Calculated properties

Q: What does LAK on r2SCAN geometries give for a Ga atom (bonded to 5 O at 1.89 to 2.07 Å) in amorphous oxide of In and Ga in the atomic ratio 1:5 (pristine structure from quench run 7) (remark: such values missed their lab check; a learned potential made the glass; the sign means little, as η is near 1)?
A: The ⁷¹Ga quadrupole coupling constant (C_Q) is -10.3 MHz.

Q: What does rev-vdW-DF2//r2SCAN+rVV10 give for the reaction 1/2 H2(g) → H(surface) on bare Au(100) following hydrogen adsorption, 3.0 × 10¹⁴ cm⁻² H added (1.34 nm² supercell) (remark: r2SCAN+rVV10 missed its lab check)?
A: The average reaction energy from zero to this coverage is 0.07 eV and the avg. reaction energy, initial coverage 0.7 nm⁻², final coverage as stated is 0.06 eV.

Q: What does r2SCAN+rVV10 + harmonic transition-state theory on rescaled r2SCAN geometries and vibrations give for B migration by the interstitial mechanism in Pd2Si (space group P-62m) (in the fastest direction, nearly isotropic, under 1 bar each of B2H6 and H2, as if the solution stayed dilute and no compound formed) (remark: not checked against measurements; beyond the dilute limit, so only a formal value)?
A: The log10 P (permeability in atoms/m/s, T = 400 °C) is 11.5 and the log10 P (permeability in atoms/m/s, T = 800 °C) is 17.7.

Task: estimate the r2SCAN on r2SCAN+rVV10 geometries result for a C atom (in C2H7Si; bonded to 3 H and Si; one of 2 alike) of reacted SiHMe3 (split into C2H7Si (on N) and CH3 (on Ga)) on bare GaN(10-10) (coverage 1.01 per nm²) (remark: other products may be lower).
Answer: ground-state q_Bader(C) -0.83 e, atoms-in-molecules (AIM) charge on C with the core vacancy present and its charge counted -1.44 e, Bader electrons gained by the adsorbate upon core-hole creation (overestimates the charge transfer) 0.19 and difference between the highest and lowest initial-state C 1s shifts of like atoms 0.07 eV

Q: What does r2SCAN ΔSCF give for a Zn atom (with a share of the trapped electrons; neighbours O at 1.86 and 2.01 Å; H at 2.00 Å; nearest metal In at 2.57 Å; 2.0 Å from the defect) at an O vacancy holding one H (charge -1; as H on metal; the missing O was bonded to 1 In and 3 Zn; nearest metals Zn at 1.7 Å, Zn at 1.9 Å, Zn at 2.0 Å, In at 2.4 Å and Zn at 3.6 Å) in amorphous In-Ga-Zn oxide (In:Ga:Zn = 1:1:4) (remark: not checked against measurements; a learned potential made the glass; it may ionize in a larger cell; metals trap two of the electrons, and in HSE06 such forms are almost never as stable as charge +1; includes a lasting rearrangement of the glass; without the cell's charged background, about 0.2 eV higher per unit of positive charge)?
A: The Zn 2p BE shift vs. mean Zn BE of the defect-free film is 0.19 eV.

Q: What does LDA give for monoclinic P21/c Hf0.5Zr0.5O2 co-doped with Y (6.25%) and P (6.25%) on the cation sublattice (zero pressure, one Hf14Zr14Y2P2O64 SQS) (remark: not checked against measurements)?
A: The mean optical dielectric constant is 4.92.

Q: What does r²SCAN give for a Ga atom (bonded to 4 O; 2.43 Å from the defect) at an O vacancy holding two H (charge +2; as one H on metal and a hydroxyl; the missing O was bonded to 1 In, 1 Ga and 1 Zn; nearest metals Ga at 2.0 Å, In at 2.2 Å, Zn at 2.2 Å, Ga at 3.2 Å and Ga at 3.8 Å) in amorphous In-Ga-Zn oxide (In:Ga:Zn = 1:4:1) (remark: such values missed their lab check; a learned potential made the glass; the sign means little, as η is near 1)?
A: The ⁷¹Ga quadrupole coupling constant (C_Q) is -21.8 MHz and the η (EFG) is 0.97.

Task: estimate the DD-r2SCAN result for the copper-calcium pair (Cu_i–Ca_Al) in α-Al2O3 (space group R-3c) (most stable geometry for each charge state) (remark: not checked against measurements).
Answer: minimum principal component of the elastic dipole tensor for q = 0 (positive = expansive) 33.2 eV, intermediate eigenvalue of the elastic dipole tensor in charge state 0 (positive for lattice expansion) 39.6 eV and elastic dipole tensor, max. principal value (q = 0, > 0 for expansion) 39.6 eV

Q: What does r²SCAN give for an O atom (bonded to 1 In, 1 Ga and 1 Zn; 2.27 Å from the defect) at an O vacancy with one H 2.2 Å away (charge -1; as H on metal; the missing O was bonded to 1 In and 2 Ga; the metals nearest to the vacant site are Ga at 1.0 Å, Ga at 1.8 Å, In at 2.7 Å, In at 3.0 Å and Zn at 3.4 Å) in amorphous In-Ga-Zn-O (In:Ga:Zn = 2:1:1) (remark: such values missed their lab check; a learned potential made the glass; metals trap two of the electrons, and in HSE06 such forms are almost never as stable as charge +1)?
A: The ¹⁷O quadrupole coupling constant (C_Q) is 1.91 MHz and the η (EFG) is 0.72.

Task: estimate the PBEsol ΔSCF on r2SCAN+rVV10 geometries result for a surface Ir atom (bonded to O and 9 Ir, and to Cl of the adsorbate; 1.0 Å below the adsorbate-free surface's top heavy atom) beside reacted MoCl5 (split into Cl4Mo (on Ir and O) and Cl (on Ir)) on Ir(111)-(2×2)-O (θ = 1/4, fcc sites) (adsorbed at an areal density of 0.98/nm²) (remark: its lab check passed, but had no case like this; other products may be lower).
Answer: binding energy of the Ir 4f7/2 photoemission line (zero at the Fermi level, calibrated using one measured line) 60.90 eV and Ir 4f7/2 BE shift from the substrate signal 0.09 eV

Q: What does a mean-field microkinetic model on r2SCAN+rVV10//rev-vdW-DF2 (worse than guessing on published processes) give for two-step (AB) thermal ALD of W on single-crystal W(110), A = WOCl4, B = CO (doses: 10 Pa for 2 s then 100 Pa for 10 s, with 5 s purges) (remark: this model missed its lab check; no growth of W, with solid C favoured; that may be false, as this functional puts deposition too far uphill)?
A: The net GPC (W, 300 °C) is 0.00 atoms/nm² and the net GPC (W, 400 °C) is 0.00 atoms/nm².

Q: What does HSE give for Ga on Si's site next to interstitial Cu in α-quartz SiO2 (space group P3221) (charge +1, spin 1/2, about C1 symmetry, nucleus: Cu with 4 O at 1.85 to 2.37 Å, part of the defect and with the most spin) (remark: transition-metal guests' couplings missed their lab check; the orbital term is left out, and may be large)?
A: The axial hyperfine parameter b of copper-63 (A∥ = a_iso + 2b) is -269 MHz.